Task: estimate the MACE-MPA-0 (machine-learned potential) result for the Ta-Mn-Ni compound TaMnNi₆ (P4/mmm).
Answer: formation energy per atom -0.26 eV atom⁻¹

Q: What does MS-PBEl give for SrMg2CrN4 (Pmn21) (remark: doubtful: it includes the strain energy of another functional's geometry)?
A: The formation energy per atom is -0.62 eV atom⁻¹.

Q: What does r²SCAN+D3(BJ) give for beryllium zinc sulfide (BeZnS₂) (Pmc2₁) (remark: doubtful: it includes the strain energy of another functional's geometry)?
A: The formation energy per atom is -1.12 eV atom⁻¹.

Task: estimate the PBEsol result for In2Ga3As2Sb3 (Imm2).
Answer: formation energy per atom -0.13 eV atom⁻¹

Q: What does MACE-MPA-0 (machine-learned potential) give for Mg5 S5 Se1 Zn1 (R3)?
A: The formation energy per atom is -1.29 eV atom⁻¹.

Task: estimate the rVV10 result for a 2D slab of vanadium tin selenide (V₂Sn₃Se₁₀) (C2/m) (thickness 1 layer).
Answer: formation energy per atom -0.28 eV atom⁻¹

Task: estimate the SCAN+rVV10 result for C4 N1 Ti3 Zr2 (Immm) (remark: doubtful: it includes the strain energy of another functional's geometry).
Answer: formation energy per atom -1.21 eV atom⁻¹

Task: estimate the HSE06 result for zirconium telluride (Zr₅Te₆) (P3̄m1).
Answer: formation energy per atom -1.06 eV atom⁻¹